Q: What does r²SCAN+U give for Na₂LiMnCl₆ in P1?
A: The electric field gradient Vzz at Li is -0.153 ×10²¹ V/m², the (Vxx − Vyy)/Vzz at the Li site is 0.12, the Li quadrupolar coupling constant CQ (absolute value) is 0.148 MHz, the highest Li NQR frequency is 0.074 MHz, the electric field gradient Vzz at Mn is -2.78 ×10²¹ V/m² and the (Vxx − Vyy)/Vzz at the Mn site is 0.03.

Q: What does hybrid DFT (HSE06) give for hafnium disulphide in Fd-3m?
A: The calculated min. direct gap is 1.43 eV, the calculated E_gap with SO coupling is 1.37 eV and the calculated lowest direct energy gap with spin–orbit effects is 1.37 eV.
As measured, HfS2 (P-3m1) has a band gap of 1.96 eV (n-type).

Q: What does r²SCAN+U give for Cs₂KCeF₆ in Fm-3m?
A: The 5p orbital population per Cs atom (occupied states) is 5.9, the normalized first moment of the occupied Cs 5p projected density of states about the VBM is -9.78 eV, the 3p orbital population per K atom (occupied states) is 6.0, the normalized first moment of the occupied K 3p projected density of states about the VBM is -13.53 eV, the 5d orbital population per Ce atom (occupied states) is 1.0 and the normalized first moment of the occupied Ce 5d projected density of states about the VBM is -6.03 eV.

Q: What does r²SCAN+U give for Fe₂CrTi₃(PO₄)₆ in P1?
A: The 44 component of the elastic stiffness tensor in Voigt notation is 62.6 GPa, the 55 component of the elastic stiffness tensor in Voigt notation is 53.2 GPa, the 66 component of the elastic stiffness tensor in Voigt notation is 57.2 GPa, the 14 component of the elastic stiffness tensor in Voigt notation is 4.3 GPa, the 15 component of the elastic stiffness tensor in Voigt notation is -0.5 GPa and the 16 component of the elastic stiffness tensor in Voigt notation is -3.6 GPa.

Task: estimate the DFT (r2SCAN) result for Mg₄Ir₇Sb₆ in Im-3m.
Answer: PDOS(EF) of iridium 5d orbitals per eV per atom of Ir 0.29, PDOS(EF) of antimony 5s orbitals per eV per atom of Sb 0.028 and PDOS(EF) of antimony 5p orbitals per eV per atom of Sb 0.15

Task: estimate the r²SCAN+rVV10 result for Ba₃Nb₂S₇ in I4/mmm.
Answer: reflectance at 450 nm 34 %, reflectance at 550 nm 27 %, reflectance at 633 nm 23 % and reflectance at 650 nm 22 %

Q: What does DFT (r2SCAN) give for Sr₂IrCu₃Ga₄ in P-4m2?
A: The volume per atom is 18.7 Å³/atom.

Q: What does r²SCAN+rVV10 give for PtBi₂Se in R-3m?
A: The absorption cross section per unit volume of a small sphere in water from 400 to 700 nm is 10 μm²/μm³ and the absorption cross section per unit volume of a small sphere in water from 700 to 1350 nm is 4.0 μm²/μm³.